[rev-vdW-DF2] CH3CH(CH3)CH3 on Al-terminated NiAl(100) (remark: this method missed its lab check on binding energies): ΔG_ads (harmonic approximation, 200 °C, 10 Pa) = 0.70 eV, ΔG_ads (harmonic approximation, 300 °C, 10 Pa) = 0.91 eV, ΔG_ads (harmonic approximation, 400 °C, 10 Pa) = 1.12 eV